- chlorine-passivated silicon (110) surface, reaction GeCl2(g) + Cl* → GeCl3* (insertion in a surface bond) at a surface Si atom, 1.25 nm² cell: HSE06-D3(BJ)//r2SCAN+rVV10 with a CCSD(T) cluster correction (remark: not checked against measurements; includes the strain of a crowded layer) precursor-state adsorption energy before reaction (negative = bound) -0.43 eV, overall reaction energy, from the separated reactants to the product 0.39 eV
- α-cristobalite SiO2(101) with 4.9 single Si-OH groups per nm², reaction O-H* + Cu(acac)2 → O-Cu(acac)* + Hacac (first ligand exchange), 1.63 nm² cell: HSE06-D3(BJ)//r2SCAN+rVV10 (remark: not checked against measurements) precursor-state adsorption energy before reaction (negative = bound) -1.49 eV, reaction energy with both reactants and products at infinite separation 0.01 eV, energy of the separated products relative to the separated reactants, at the best site found -0.04 eV, reaction energy from separated reactants to adsorbed products, before desorption -1.18 eV, desorption energy of the gas-phase product 1.19 eV